{"compound": "sodium at the coincidence-lattice interface of copper (111) with the (0001) face of β-phase Si3N4", "system": "solute replacing Cu, d = 0.3 Å from the interface plane, solute density 1/0.50 nm⁻², coincidence cell 9:1, twist 0°, ε(Si3N4) = -0.3%, -0.3%", "method": "DFT (r2SCAN)", "remark": "not checked against measurements; an idealized interface, with no sites tried inside the Si3N4", "segregation energy from a substitutional site in bulk Cu (negative if bound) [eV]": -1.37}
{"compound": "OH-functionalized amorphous SiO2 (4.1 groups/nm²)", "system": "reaction O-H* + SiMe2Cl2 → O-SiMe2Cl* + HCl (first ligand exchange), lateral cell size 1.45 nm²", "method": "transition-state theory on rev-vdW-DF2//r2SCAN+rVV10", "remark": "r2SCAN+rVV10 missed its lab check on barriers; one patch of a glass that a learned potential made", "log10 of the rate of crossing the barrier in s⁻¹ (from the gas at 1 Torr, per free site, 100 °C)": -7.0, "log10 of the rate of crossing the barrier in s⁻¹ (from the gas at 1 Torr, per free site, 200 °C)": -5.4, "log10 of the rate of crossing the barrier in s⁻¹ (from the gas at 1 Torr, per free site, 300 °C)": -4.4, "log10 of the rate of crossing the barrier in s⁻¹ (from the gas at 1 Torr, per free site, 400 °C)": -3.7, "log10 of the rate constant of crossing the barrier in s⁻¹ (from the adsorbed state, 100 °C)": -5.5, "log10 of the rate constant of crossing the barrier in s⁻¹ (from the adsorbed state, 200 °C)": -1.9}
{"compound": "Ca/Mo co-substituted Pca2₁ ZrO2 (Ca on 6.25% of cation sites, Mo on 6.25% of cation sites)", "system": "no applied stress, random alloy modelled by one Zr28Ca2Mo2O64 SQS, single-domain, axis convention: 1 the longest axis, 3 parallel to P on the fluorite-referenced branch", "method": "DFT (LDA)", "remark": "not checked against measurements", "piezoelectric constant e33 [C/m²]": -1.97, "piezoelectric constant e31 [C/m²]": -1.58, "piezoelectric constant e32 [C/m²]": -1.83, "piezoelectric constant e15 [C/m²]": -0.18, "piezoelectric constant e24 [C/m²]": 0.87}
{"compound": "the gas-phase reaction SiCl(CH3)3 + SiH3NHSiH3 → Si(CH3)3(N(SiH3)2) + HCl", "system": "second reactant: a molecular model of an imide bridge; surface modeled: silicon nitride", "method": "transition-state theory with Eckart tunneling on r2SCAN-D4//ωB97X-D3(BJ)", "remark": "not checked against measurements", "log10 of the rate constant in cm³ molecule⁻¹ s⁻¹ (100 °C, high-pressure limit)": -33.3}
{"compound": "amorphous In-Zn oxide (In:Zn = 1:2)", "system": "Zn atom (bonded to 4 O; 2.85 Å from the defect) at an O vacancy (charge +2; the missing O was bonded to 3 Zn; nearest metals Zn at 2.1 Å, Zn at 2.2 Å, Zn at 2.8 Å, Zn at 2.8 Å and Zn at 3.2 Å)", "method": "DFT (r2SCAN)", "remark": "such values missed their lab check; a learned potential made the glass; the sign means little, as η is near 1", "quadrupole coupling C_Q of ⁶⁷Zn [MHz]": -20.3, "field-gradient asymmetry η": 0.98}
{"compound": "Al7BN8", "space_group": "Cm", "system": "Re incorporated on the B sublattice, ordered phase of the alloy", "method": "hybrid DFT (HSE06)", "remark": "spin-orbit coupling matters here, and is left out; less sure for a partly filled d or f shell; the host's gap may be too narrow", "transition level above valence band (0/-1) [eV]": 3.96, "transition level below conduction band (0/-1) [eV]": 1.08, "transition level above valence band (-1/-2) [eV]": 4.50, "transition level below conduction band (-1/-2) [eV]": 0.55}
{"compound": "t-phase (P42/nmc) ZrO2 with Mg dopants on 3.12% of cation sites and both compensating (1.56%) and uncompensated (1.56%) vacancies on the O sublattice", "system": "zero pressure, one Zr31MgO62 SQS", "method": "DFT (r2SCAN)", "remark": "not checked against measurements", "shortest edge of the pseudocubic cell [Å]": 5.088, "middle edge of the pseudocubic cell [Å]": 5.088, "longest edge of the pseudocubic cell [Å]": 5.206}
{"compound": "Pt(111) (clean surface)", "system": "C atom (in C11H10Co2O5; bonded to O and Co, and to Pt of the surface; one of 3 alike) of the adsorbed product of the step CCTBA → CO* + C11H10Co2O5* (CCTBA dissociates at its Co-C bond), areal coverage of 0.94 per square nanometer", "method": "RPBE ΔSCF on r2SCAN+rVV10 geometries", "remark": "its lab check passed, but had no case like this; the program warned about the relaxation's electronic state; the product may have lower forms", "core-level C 1s binding energy (from the Fermi level, calibrated to one measured line) [eV]": 285.65}
{"compound": "first transition state in the aqueous cleavage of the Si-O bond of SiF-O at a corner of the prism Si6O9, on the edge between its two triangles, whose other corners bear H (a cluster model of SiO2) by water", "system": "3 further explicit waters, in pure water, associative path; at this point: Si-O forms", "method": "ωB97M-V/SMD//B3LYP-D4", "Si-O Wiberg bond order (bond to the leaving group)": 0.70, "intrinsic atomic orbital charge on the central Si [e]": 1.96, "intrinsic atomic orbital charge on the leaving O [e]": -1.00, "Si-O Wiberg bond order (forming bond)": 0.21}
{"compound": "the reaction H2* + I* → HI* + H* on Si-terminated HfSi(210) (axes b < c < a)", "method": "harmonic transition-state theory on rev-vdW-DF2", "remark": "this method missed its lab check on barriers", "log10 of the forward rate constant in s⁻¹ (200 °C, per site at unit coverages)": -1.9, "log10 of the forward rate constant in s⁻¹ (300 °C, per site at unit coverages)": 0.5, "log10 of the forward rate constant in s⁻¹ (400 °C, per site at unit coverages)": 2.2, "log10 of the backward rate constant in s⁻¹ (300 °C, per site at unit coverages)": 11.0}
{"compound": "AlN", "system": "complex of S incorporated on the N sublattice and Hf incorporated on the Al sublattice, charge 0, spin 1, about C3v symmetry, nucleus: Al with 4 N at 1.84 to 1.91 Å, 3.2 Å from the atom with the most spin, mean of 6 alike", "method": "hybrid DFT (HSE06)", "remark": "the sign means little, as η is near 1", "quadrupole coupling eQVzz/h of ²⁷Al [MHz]": -3.50, "field-gradient asymmetry η": 0.90}
{"compound": "isolated Bi adatom on Ni(100)", "method": "RPBE", "distance to the nearest Ni atom (at its lowest site) [Å]": 2.65, "height above the clean surface's outermost atom (at its lowest site) [Å]": 1.96, "Bader charge (at its lowest site) [e]": 0.23, "magnitude of its Hirshfeld spin moment (at its lowest site) [μB]": 0.05}
{"compound": "AlSc", "space_group": "Pm-3m", "system": "In diffusion by exchange with a vacancy, starting pair In_Sc–V_Sc, lowest pair with In at Al's site, elemental or spontaneous-vacancy rich limits, no competing compounds", "method": "optB86b-vdW on r2SCAN geometries", "remark": "the same calculation in r2SCAN missed its lab check; the whole cell distorts, so it may depend on the cell's size; an upper bound; diffusion in real samples may be far faster", "activation energy of diffusion with equilibrium vacancies (Sc-rich) [eV]": 2.45, "activation energy of diffusion with equilibrium vacancies (Al-rich) [eV]": 1.50}
{"compound": "MgO", "space_group": "Fm-3m", "system": "Pd on Mg's site, charge +2, no free-carrier scattering, 1e20 defects/cm³, 300 K, relaxation-time approximation", "method": "PBEsol (partly with r2SCAN force constants) + T-matrix and Boltzmann transport", "remark": "the same calculation in r2SCAN missed its lab check on dopants that give free carriers; the defect's scattering is probably a little low", "phonon frequency (below which 50% of the heat is carried) [THz]": 6.1, "phonon mean free path (below which 50% of the heat is carried) [nm]": 24}
{"compound": "Cl adatom on C6H6-precovered (1.8 per nm²), Si-terminated tetragonal MoSi2(112)", "system": "lateral cell area: 1.65 nm²", "method": "rev-vdW-DF2", "remark": "an adsorbed state may be short-lived", "net Bader charge on the adsorbate [e]": -0.74, "work function change on adsorption [eV]": 0.20, "highest harmonic wavenumber of the adsorbate [cm-1]": 279}
{"compound": "amorphous InGaZnO_x (In/Ga/Zn molar ratio 1/3/2)", "system": "Zn atom (bonded to 4 O and 1 H; to 4 O without the defect; 1.78 Å from the defect) at interstitial H (charge -1; as H on metal; nearest metals Ga at 1.6 Å, Zn at 1.8 Å, Ga at 3.1 Å, In at 3.2 Å and Ga at 3.3 Å)", "method": "DFT (r2SCAN)", "remark": "such values missed their lab check; a learned potential made the glass; usually not the lowest form at this charge", "quadrupole coupling C_Q of ⁶⁷Zn [MHz]": 14.5, "field-gradient asymmetry η": 0.71}
{"compound": "GaAs", "system": "Ni incorporated on the Ga sublattice, most stable geometry for each charge state", "method": "hybrid DFT (HSE06)", "lowest principal value of the elastic dipole (positive if it expands the crystal) (charge 0) [eV]": -3.3, "middle principal value of the elastic dipole (positive if it expands the crystal) (charge 0) [eV]": -1.8, "highest principal value of the elastic dipole (positive if it expands the crystal) (charge 0) [eV]": -1.8}
{"compound": "thermally driven ALD of molybdenum on Mo(111) with [Mo(η5-C5H5)(CO)2(NO)] in the first half-cycle and O3 in the second", "system": "doses: 10 Pa for 2 s then 100 Pa for 10 s, with 5 s purges", "method": "a mean-field microkinetic model on r2SCAN+rVV10//rev-vdW-DF2 (worse than guessing on published processes)", "remark": "this model missed its lab check; the growth of metal is probably false, as such processes give oxides; the precursor already loosens a ligand as it lands; the model has no sink for the precursor's carbon, so any that stays limits growth; saturation is unsure, as dense layers rebuild the surface; self-limited growth, with solid MoO2 favoured", "net Mo growth per cycle (300 °C) [atoms/nm²]": 3.8}
{"compound": "tungsten substituting for Co at the Σ5 (310)[001] symmetric tilt grain boundary in fluorite CoSi2", "system": "solute concentration per unit boundary area: 1.12 nm⁻²", "method": "DFT (r2SCAN)", "remark": "not checked against measurements; a lower structure may exist; a lower, rearranged form isn't counted", "segregation energy from the same sort of site in bulk CoSi2 (negative if bound) (most stable site) [eV]": -2.17}
{"compound": "sublimation Mg2(hmds)2(C4H9)2(s) → Mg2(hmds)2(C4H9)2(g) (C4H9 has SMILES [CH2-]CCC)", "system": "C2/c phase, molecular solid, 2 formula units in each primitive cell", "method": "PBE0-D4//rev-vdW-DF2", "remark": "the same calculation in rev-vdW-DF2 missed its lab check on differences between like compounds", "static sublimation energy (no vibrations) [kJ/mol]": 127.2, "sublimation enthalpy at 298 K (estimated as the static energy minus 2RT) [kJ/mol]": 122.3, "D4 dispersion part of the static sublimation energy [kJ/mol]": 151.1}
{"compound": "cation-deficient wurtzite Al0.75Sc0.25N with 2.08% of cation sites vacant to compensate Zr on 6.25% of cation sites", "system": "ε = -3% (biaxial), (0001) film, Al32Sc12Zr3N48 SQS supercell, collective wurtzite-to-wurtzite inversion via the layered-hexagonal geometry", "method": "r2SCAN+rVV10", "mean travel of the anions relative to the cations [Å]": 1.152, "effective charge of an anion over its travel [e]": -2.92}
{"compound": "sphalerite (ZnS)", "system": "C in an interstitial position", "method": "hybrid DFT (HSE06)", "remark": "a lower state may be missing; this method missed its lab check", "highest stable charge [e]": 3, "lowest stable charge [e]": -2}
{"compound": "W substituting for Ga, with H added, near the a-HfO2/a-InGaZnO4 interface", "system": "a-InGaZnO4 side of interface 1, d = 6.1 Å", "method": "hybrid DFT (HSE06)", "remark": "one site in one model; shallow levels aren't counted; includes a wider rearrangement of the stack", "stable charge across the gap of amorphous InGaZnO4 [e]": 4}
{"compound": "Sn diffusion along the coincidence interface of Cu(111) with Ti-terminated TiN(111)", "system": "matched at 4:3 surface cells, rotated by 30°, TiN strained by -2.4% and -2.4%", "method": "DFT (r2SCAN)", "remark": "this method missed its lab check; an idealized interface", "migration barrier of the pair of substitutional Sn and a vacancy on Cu sites (along [-101]) [eV]": 1.10, "migration barrier of the pair of substitutional Sn and a vacancy on Cu sites (along [1-21]) [eV]": 1.10}